Calculated properties

When α-PbO2-type TiO2 with 4 Sb for Ti and 1 Ti vacancy in 12 formula units (lowest arrangement found, stress-free) is calculated with r2SCAN+rVV10 (remark: this method missed its lab check; the rutile cell can't hold a distortion that may lower it; these methods wrongly put other TiO2 phases below rutile; the α-PbO2-type cell's phonons weren't tested), the E − E_rutile is -28.1 meV per formula unit.